Simulation summary

compound; space group; functional; remark; ΔH_f [eV atom⁻¹]
trigonal CaAl2SiGeO8; P3; r2SCAN+D3(BJ)-ATM; -; -2.97
triclinic zirconium gold chloride (ZrAuCl6); P-1; HSE06+D3(BJ); -; -1.26
tetragonal Na2TlPSe4; I-42m; BEEF-vdW; -; -0.63
monoclinic Ge2SnTeS3; Cm; PBEsol; -; -0.24
orthorhombic niobium vanadium germanide (Nb4VGe); Amm2; HSE06; -; -0.22
rhombohedral CdTlAs3O6; R3; r2SCAN+rVV10; -; -1.18
tetragonal PbS2 (lead disulfide); I4/mcm; BEEF-vdW; -; -0.40
monoclinic BaSrLaNbO6; Cm; r2SCAN+D3(BJ)-ATM; -; -3.32
tetragonal AgCuZnSiSe4; I-4; AM05; -; -0.35
monoclinic Sn2Ge3Se2Te3; Cm; MS1; doubtful: it includes the strain energy of another functional's geometry; -0.14
orthorhombic SnGeSeTe; Pmn2_1; optB86b-vdW; doubtful: it includes the strain energy of another functional's geometry; -0.28
trigonal intermetallic Fe5Pb; P-3m1; HSE06; -; 0.14
monoclinic Mg2Cd2Te3S; Cm; HSE06; -; -0.90
ThCr2Si2-type SrCo2Si2; -; PBEsol; -; -0.58
monoclinic molybdenum tantalum vanadium carbide (Mo2TaVC2); Cm; HSE06; -; -0.31
trigonal KGaPH; P3m1; RPA@r2SCAN; -; -0.48